Calculated properties

Calculations on a manganese–fluorine defect pair (Mn_{Ga}–F_{i}) in GaN (charge +1, spin 1, about Cs symmetry, nucleus: Mn with 1 F at 1.85 Å and 4 N at 1.87 to 1.91 Å, part of the defect and with the most spin) with HSE06 (remark: transition-metal guests' couplings missed their lab check; may be spin-contaminated; the orbital term is left out, and may be large) yield a lowest-magnitude ⁵⁵Mn principal HFCC A_ii of -64.7 MHz, a principal value of A(⁵⁵Mn) with the second-largest magnitude of -77.8 MHz, a largest-magnitude principal value of the ⁵⁵Mn hyperfine tensor of -78.0 MHz and a core-polarization contribution to the ⁵⁵Mn isotropic hyperfine constant of -349 MHz.